| Formula | Theory | Remark | Activation energy from the adsorbed reactant [eV] |
|---|---|---|---|
| SiFCH3* → CH3* + SiF* on Si-terminated TaSi2(10-12) | optB88-vdW//rev-vdW-DF2 | the same calculation in rev-vdW-DF2 missed its lab check; the barrier may be too low, as DFT didn't follow the whole path | 0.97 |